First-principles data

| Compound | Space group | Case | Functional | Result |
|---|---|---|---|---|
| W26C27 | Amm2 | (001) surface | DFT (r2SCAN) | surface energy 3.49 J/m² |
| Ho3PON4 | I4/mcm | - | r2SCAN+rVV10 | shear modulus 136 GPa; Young's modulus 332 GPa |
| Sr12Ca4BiAs3Te10 | R3m | - | r2SCAN+rVV10 | density 4.56 g/cm³; energy above competing phases 13 meV/atom; cohesive energy 4.09 eV/atom |
| In7HfGe7BO28 | P1, #1 | no spin | DFT (r2SCAN) | calculated band gap 2.42 eV |